First-principles data

ScNi3 (space group P-4m2), neutral Ni vacancy, Ni-rich | r²SCAN | formation energy: 1.1 eV
NaCa3SiS3 (space group I-43m) | r²SCAN | formation energy: -1.8 eV/atom
(1 1 1̄) Ga₉Ge₂SiBiAs₅ surface (space group Cm, No. 8) | r²SCAN | surface energy: 0.7 J/m2
Sc₁₆Ge₁₁I (space group P4̄, No. 81) | r²SCAN | formation energy: -0.9 eV/atom
(101̄2) TiNb₂Co₂NiSi₃ surface (space group P3m1, No. 156), no spin | r²SCAN (remark: may be polar) | surface energy: 2.7 J/m2
Pb₂Y₂Bi₄O₁₁ (space group P1, No. 1) | r2SCAN+U | magnetic moment: 0.0 μB/atom
TiNbB4 (space group Pmmm) | LDA | shear modulus: 260 GPa | Young's modulus: 605 GPa
Li₂MgBr₄ (space group Cmmm, No. 65) | DD-r2SCANH with spin-orbit coupling | excess of the least direct gap over the band gap by DD-r2SCANH: 0.00 eV
Li3NbS4 (space group I-43m) | r2SCAN+rVV10 | magnetic moment: 0.0 μB/atom
PdGe₁₁O₂₄ (space group P1̄, No. 2) | r2SCANh | formation energy: -1.7 eV/atom
YAlAs₂ (space group I4̄2d, No. 122) | HSE06+D3 | calculated band gap: 0.4 eV
YPd (space group Cmcm, No. 63) | r²SCAN | formation energy: -0.9 eV/atom [experiment: YPd (phase not stated): formation enthalpy -190 kJ/mol (298 K, high temperature calorimetry)]